First-principles data

Calculations on Ti3WMo2B4 (Amm2) with r2SCAN meta-GGA yield an optical reflectivity R at 450 nm of 51 %, an optical reflectivity R at 550 nm of 55 %, an optical reflectivity R at 633 nm of 55 % and an optical reflectivity R at 650 nm of 55 %. Calculations on LaIr4Sn6 (I-42m) with r2SCAN meta-GGA yield an optical reflectivity R at 450 nm of 49 %, an optical reflectivity R at 550 nm of 49 %, an optical reflectivity R at 633 nm of 43 % and an optical reflectivity R at 650 nm of 43 %. Calculations on Zr2TiBi (P4/mmm) with r2SCAN meta-GGA yield an optical reflectivity R at 450 nm of 52 %, an optical reflectivity R at 550 nm of 52 %, an optical reflectivity R at 633 nm of 52 % and an optical reflectivity R at 650 nm of 52 %. Calculations on CaMg4Ga2 (Cmmm) with r2SCAN meta-GGA yield an optical reflectivity R at 450 nm of 68 %, an optical reflectivity R at 550 nm of 65 %, an optical reflectivity R at 633 nm of 67 % and an optical reflectivity R at 650 nm of 66 %. With r2SCAN meta-GGA, we obtain for MgAg4Zn8 (Pmm2) an optical reflectivity R at 450 nm of 68 %, an optical reflectivity R at 550 nm of 62 %, an optical reflectivity R at 633 nm of 72 % and an optical reflectivity R at 650 nm of 74 %. With r2SCAN meta-GGA, we obtain for Ca2Rh2In (Immm) an optical reflectivity R at 450 nm of 49 %, an optical reflectivity R at 550 nm of 49 %, an optical reflectivity R at 633 nm of 51 % and an optical reflectivity R at 650 nm of 51 %. With r2SCAN meta-GGA, we obtain for Y3Ag2Ga4 (C2/m) an optical reflectivity R at 450 nm of 46 %, an optical reflectivity R at 550 nm of 51 %, an optical reflectivity R at 633 nm of 55 % and an optical reflectivity R at 650 nm of 56 %. With r2SCAN meta-GGA, we obtain for BaPt5 (P6/mmm) an optical reflectivity R at 450 nm of 64 %, an optical reflectivity R at 550 nm of 61 %, an optical reflectivity R at 633 nm of 62 % and an optical reflectivity R at 650 nm of 62 %. With r2SCAN meta-GGA, we obtain for Fe2PtCu (Cmmm) an optical reflectivity R at 450 nm of 53 %, an optical reflectivity R at 550 nm of 60 %, an optical reflectivity R at 633 nm of 61 % and an optical reflectivity R at 650 nm of 61 %. With r2SCAN meta-GGA, we obtain for Ba2Sn6Bi (P-3m1) an optical reflectivity R at 450 nm of 59 %, an optical reflectivity R at 550 nm of 61 %, an optical reflectivity R at 633 nm of 65 % and an optical reflectivity R at 650 nm of 66 %. With r2SCAN+rVV10, we obtain for Sn3SeS2 (P-3m1) an optical reflectivity R at 450 nm of 63 %, an optical reflectivity R at 550 nm of 58 %, an optical reflectivity R at 633 nm of 56 % and an optical reflectivity R at 650 nm of 55 %. With r2SCAN meta-GGA, we obtain for La2Pd4Al3 (Cmce) an optical reflectivity R at 450 nm of 47 %, an optical reflectivity R at 550 nm of 51 %, an optical reflectivity R at 633 nm of 54 % and an optical reflectivity R at 650 nm of 55 %. Calculations on Pt4Zn4Ga3 (Immm) with r2SCAN meta-GGA yield an optical reflectivity R at 450 nm of 49 %, an optical reflectivity R at 550 nm of 50 %, an optical reflectivity R at 633 nm of 55 % and an optical reflectivity R at 650 nm of 56 %. With r2SCAN meta-GGA, we obtain for Y3Al (P63/mmc) an optical reflectivity R at 450 nm of 47 %, an optical reflectivity R at 550 nm of 50 %, an optical reflectivity R at 633 nm of 52 % and an optical reflectivity R at 650 nm of 53 %. With r2SCAN meta-GGA, we obtain for Sc3Ir7Si4 (C2/m) an optical reflectivity R at 450 nm of 49 %, an optical reflectivity R at 550 nm of 50 %, an optical reflectivity R at 633 nm of 53 % and an optical reflectivity R at 650 nm of 53 %. Calculations on Zr2RhGe2 (P4/mbm) with r2SCAN meta-GGA yield an optical reflectivity R at 450 nm of 49 %, an optical reflectivity R at 550 nm of 48 %, an optical reflectivity R at 633 nm of 48 % and an optical reflectivity R at 650 nm of 48 %.